First-principles data

[RPA@r2SCAN] LiO [F-43m]: formation energy = -0.97 eV/atom; vs measured: Li2O2 (P63/mmc): formation enthalpy -151.9 kcal/mol (298 K)
[HSE06] RbClF6 [R-3m, #166]: formation energy = -1.09 eV/atom
[r2SCAN] ordered Cs0.5K0.5GeP [P3m1, #156]: formation energy = -0.33 eV/atom
[r2SCAN] Al6N5As [R3]: formation energy = -1.27 eV/atom
[rVV10] C12H16CdN2Se8 [C2/m, #12]: formation energy = 0.06 eV/atom
[LDA] La2Cu3Al4Ge [P-4m2] (remark: doubtful: it includes the strain energy of another functional's geometry): formation energy = -0.45 eV/atom
[OFR2] Mg2LaRh [Cmcm, #63] (remark: doubtful: it includes the strain energy of another functional's geometry): formation energy = -0.45 eV/atom
[r2SCAN] ordered Y2S0.5Se2.5 [C2/m, #12]: formation energy = -2.16 eV/atom
[PET-OMat-S (machine-learned potential)] TiTaCu5Pt [Pmm2, #25]: formation energy = -0.05 eV/atom
[PET-OMat-S+D3(BJ) (machine-learned potential)] Ca2PI [P3m1, #156]: formation energy = -1.50 eV/atom
[r2SCAN] NiSi2P3 [Cc, #9]: formation energy = -0.30 eV/atom
[LDA] PbZn5S4Se2 [P3m1, #156] (remark: doubtful: it includes the strain energy of another functional's geometry): formation energy = -0.69 eV/atom